We ran ωB97M-V//ωB97X-D3(BJ) on the pre-reaction complex of the gas-phase ligand exchange PtHCl(CO)2 + BH3 → PtH2(CO)2 + BH2Cl (S = 0) (remark: not checked against measurements) and found that its ΔH_298 with respect to the isolated reactants is -49.6 kJ mol⁻¹.